Simulation summary

the gas-phase abstraction Si(CH3)3(N(CH3)2) + NH2 → Si(CH3)3(N(CH2)(CH3)) + NH3; r2SCAN-D4//ωB97X-D3(BJ); 298 K reaction enthalpy -69.5 kJ/mol
homogeneous gas-phase protolytic reaction between W(CH₃O)Br₄ and CH₃OH producing W(CH₃O)₂Br₃ and HBr; r2SCAN-D4//ωB97X-D3(BJ) (remark: the same calculation in ωB97M-V missed its lab check on transition metals' reaction enthalpies; strong spin-orbit coupling is left out); 298 K reaction enthalpy -32.5 kJ/mol
gas-phase abstraction Pt(MeCp)(CH3)3 + F → Pt(MeCp)(CH2)(CH3)2 + HF; PW6B95-D3(BJ)//ωB97X-D3(BJ) (remark: the same calculation in ωB97M-V missed its lab check on transition metals' reaction enthalpies); 298 K reaction enthalpy -145.2 kJ/mol
gas-phase ligand-exchange reaction Rh(CH₂CHCH₂)(CO)₂ + Ga(CH₃)₃ → Rh(CH₃)(CO)₂ + Ga(CH₂CHCH₂)(CH₃)₂; r2SCAN-D4//ωB97X-D3(BJ) (remark: not checked against measurements); 298 K reaction enthalpy 161.1 kJ/mol
gas-phase reaction Pt(acac)2 + BCl₃ → Pt(acac)Cl + BCl₂OC(CH₃)(CHC(CH₃)(O)), acac: acetylacetonate; PW6B95-D3(BJ)//ωB97X-D3(BJ) (remark: not checked against measurements); 298 K reaction enthalpy 16.4 kJ/mol
gas-phase ligand exchange Ti(CH3)2Cp2 + BH3 → TiH(CH3)Cp2 + BH2CH3; ωB97M-V//ωB97X-D3(BJ) (remark: not checked against measurements); 298 K reaction enthalpy -48.1 kJ/mol; ΔG of reaction at 100 °C and 1 bar -63.2 kJ/mol; ΔG of reaction at 200 °C and 1 bar -67.0 kJ/mol; ΔG of reaction at 300 °C and 1 bar -70.7 kJ/mol; ΔG of reaction at 400 °C and 1 bar -74.3 kJ/mol
gas-phase Ir(hfac)(CO) + H₂O oxidative addition yielding IrH(hfac)(OH)(CO), hfac: hexafluoroacetylacetonate; ωB97M-V//ωB97X-D3(BJ) (remark: this method missed its lab check on transition metals' reaction enthalpies); 298 K reaction enthalpy -118.8 kJ/mol; ΔG of reaction at 100 °C and 1 bar -62.4 kJ/mol; ΔG of reaction at 200 °C and 1 bar -47.2 kJ/mol; ΔG of reaction at 300 °C and 1 bar -32.1 kJ/mol; ΔG of reaction at 400 °C and 1 bar -17.2 kJ/mol
the gas-phase protolysis MoO2F2 + H2O2 → MoO2(OOH)F + HF; ωB97M-V//ωB97X-D3(BJ) (remark: this method missed its lab check on transition metals' reaction enthalpies); 298 K reaction enthalpy 13.1 kJ/mol; ΔG of reaction at 100 °C and 1 bar 19.7 kJ/mol; ΔG of reaction at 200 °C and 1 bar 21.2 kJ/mol; ΔG of reaction at 300 °C and 1 bar 22.7 kJ/mol; ΔG of reaction at 400 °C and 1 bar 23.9 kJ/mol
the gas-phase protolysis Nb(OH)3F2 + H2O → Nb(OH)4F + HF; PW6B95-D3(BJ)//ωB97X-D3(BJ) (remark: the same calculation in ωB97M-V missed its lab check on transition metals' reaction enthalpies); 298 K reaction enthalpy 36.6 kJ/mol
abstraction TaI₅(g) + GeH₃(g) → TaI₄(g) + GeH₃I(g); PW6B95-D3(BJ)//ωB97X-D3(BJ) (remark: the same calculation in ωB97M-V missed its lab check on transition metals' reaction enthalpies; strong spin-orbit coupling is left out); 298 K reaction enthalpy -97.7 kJ/mol
the gas-phase addition MoOCl4 + H2S → Mo(OH)(SH)Cl4; PBE0-D3(BJ)//ωB97X-D3(BJ) (remark: not checked against measurements); 298 K reaction enthalpy 66.6 kJ/mol
the gas-phase protolysis Hf(OH)2Cl2 + H2O → Hf(OH)3Cl + HCl; PBE0-D3(BJ)//ωB97X-D3(BJ) (remark: the same calculation in ωB97M-V missed its lab check on transition metals' reaction enthalpies); 298 K reaction enthalpy 34.7 kJ/mol
gas-phase insertion reaction of SiHCl with CuCl giving Cu(SiHCl₂); r2SCAN-D4//ωB97X-D3(BJ) (remark: the same calculation in ωB97M-V missed its lab check on transition metals' reaction enthalpies); 298 K reaction enthalpy -254.1 kJ/mol
the gas-phase abstraction TiCpCl3 + GeH3 → TiCpCl2 + GeH3Cl; ωB97M-V//ωB97X-D3(BJ) (remark: this method missed its lab check on transition metals' reaction enthalpies); 298 K reaction enthalpy -82.6 kJ/mol; ΔG of reaction at 100 °C and 1 bar -84.2 kJ/mol; ΔG of reaction at 200 °C and 1 bar -84.3 kJ/mol; ΔG of reaction at 300 °C and 1 bar -84.3 kJ/mol; ΔG of reaction at 400 °C and 1 bar -84.3 kJ/mol
gas-phase protolysis Co(tmeda)Cl2 + (CH3)3CNH2 → Co((CH3)3CNH)(tmeda)Cl + HCl, tmeda: tetramethylethylenediamine; PW6B95-D3(BJ)//ωB97X-D3(BJ) (remark: the same calculation in ωB97M-V missed its lab check on transition metals' reaction enthalpies); 298 K reaction enthalpy 128.5 kJ/mol
Rh(CH₂CHCH₂)(CO)₂ + Cl₂ → Rh(CH₂CHCH₂)Cl₂(CO)₂ (gas phase, oxidative addition); r2SCAN-D4//ωB97X-D3(BJ) (remark: the same calculation in ωB97M-V missed its lab check on transition metals' reaction enthalpies); 298 K reaction enthalpy -212.9 kJ/mol
gas-phase reaction Hf(MeCp)2(CH3)2 + cyclo[OSiH2OSiH2] → Hf(OSiH2OSiH2(cyclo[C(CH3)CHCHCHCH]))(MeCp)(CH3)2, second reactant: a molecular model of a siloxane ring of two Si; surface modeled: silica; ωB97M-V//ωB97X-D3(BJ) (remark: not checked against measurements); 298 K reaction enthalpy -51.1 kJ/mol; ΔG of reaction at 100 °C and 1 bar -2.7 kJ/mol; ΔG of reaction at 200 °C and 1 bar 12.4 kJ/mol; ΔG of reaction at 300 °C and 1 bar 27.6 kJ/mol; ΔG of reaction at 400 °C and 1 bar 43.0 kJ/mol
gas-phase oxidative addition Mo(CH2CHCH2)Cp(CO) + HI → MoH(CH2CHCH2)CpI(CO); ωB97M-V//ωB97X-D3(BJ) (remark: this method missed its lab check on transition metals' reaction enthalpies; the path may end in a higher isomer of the product); 298 K reaction enthalpy -153.4 kJ/mol; ΔG of reaction at 100 °C and 1 bar -93.9 kJ/mol; ΔG of reaction at 200 °C and 1 bar -77.6 kJ/mol; ΔG of reaction at 300 °C and 1 bar -61.3 kJ/mol; ΔG of reaction at 400 °C and 1 bar -45.0 kJ/mol
gas-phase insertion reaction of SiCl₂ with Ta(CH₃)₃Cl₂ giving Ta(SiCl₂CH₃)(CH₃)₂Cl₂; r2SCAN-D4//ωB97X-D3(BJ) (remark: the same calculation in ωB97M-V missed its lab check on transition metals' reaction enthalpies); 298 K reaction enthalpy -176.9 kJ/mol
gas-phase reaction of Zn(C₂H₅)₂ with (CH₃)₃CNH₂ to form Zn((CH₃)₃CNH)(C₂H₅) by proton transfer and C₂H₆ elimination; CCSD(T)//ωB97X-D3(BJ); 298 K reaction enthalpy -54.9 kJ/mol
abstraction SiCl(CH₃)₃(g) + Br(g) → SiCl(CH₂)(CH₃)₂(g) + HBr(g); r2SCAN-D4//ωB97X-D3(BJ); 298 K reaction enthalpy 42.7 kJ/mol
homogeneous gas-phase protolytic reaction between In(CH₃)₂I and HI producing In(CH₃)I₂ and CH₄; ωB97M-V//ωB97X-D3(BJ); 298 K reaction enthalpy -155.5 kJ/mol; ΔG of reaction at 100 °C and 1 bar -149.8 kJ/mol; ΔG of reaction at 200 °C and 1 bar -148.1 kJ/mol; ΔG of reaction at 300 °C and 1 bar -146.2 kJ/mol; ΔG of reaction at 400 °C and 1 bar -144.1 kJ/mol
gas-phase ligand-exchange reaction MoF₆ + GeH₄ → MoHF₅ + GeH₃F; PBE0-D3(BJ)//ωB97X-D3(BJ) (remark: not checked against measurements); 298 K reaction enthalpy 65.0 kJ/mol
the gas-phase protolysis WF4I2 + HI → WF3I3 + HF; CCSD(T)//ωB97X-D3(BJ) (remark: the same calculation in ωB97M-V missed its lab check on transition metals' reaction enthalpies); 298 K reaction enthalpy 35.3 kJ/mol